First-principles data

According to r²SCAN + SOC, mobile electrons in Sm3AuO6 (space group P-1) has a thermopower S with 1e+18 carriers/cm³ at 900 K of -733 μV K⁻¹, a thermopower S with 1e+19 carriers/cm³ at 900 K of -535 μV K⁻¹, a thermopower S with 1e+20 carriers/cm³ at 900 K of -336 μV K⁻¹ and a thermopower S with 1e+21 carriers/cm³ at 900 K of -140 μV K⁻¹.

According to r²SCAN + SOC, mobile electrons in Ba2Mg3H10 (space group C2/m) has a thermopower S with 1e+18 carriers/cm³ at 900 K of -643 μV K⁻¹, a thermopower S with 1e+19 carriers/cm³ at 900 K of -445 μV K⁻¹, a thermopower S with 1e+20 carriers/cm³ at 900 K of -251 μV K⁻¹ and a thermopower S with 1e+21 carriers/cm³ at 900 K of -91 μV K⁻¹.